DFT results

- MgAl2O4 spinel in No. 227, fluorine in an interstitial position, growth conditions chosen to minimise the dopant's formation energy, F chemical potential -3.19 eV referenced to the element: r2SCAN with HSE06 band edges (remark: a lower state may be missing; not checked against measurements) formation energy E_f of the defect with charge +1 for a Fermi level at the top of the valence band 1.63 eV, formation energy E_f of the defect with charge 0 for a Fermi level at the top of the valence band 4.57 eV, formation energy E_f of the defect with charge -1 for a Fermi level at the top of the valence band 7.05 eV, E_form (EF at midgap) 3.46 eV
- Al0.75Sc0.25N with 8.33% cation-site Ga doping in the layered-hexagonal (h-BN-type) phase, layers held planar, film constrained in plane to the (0001) net of the wurtzite phase, equibiaxial strain -3%, alloy modeled by one Al32Sc12Ga4N48 SQS: r2SCAN+rVV10 effective coordination number (ECN) of Al 3.1, average length of bonds to Al 1.771 Å, effective coordination number (ECN) of Ga 3.0, average length of bonds to Ga 1.793 Å, effective coordination number (ECN) of Sc 3.9, average length of bonds to Sc 1.981 Å